Simulation summary

sodium lead oxide Na4PbO3 (Cc, #9) by MACE-MPA-0 (machine-learned potential) => bulk modulus B_0 26 GPa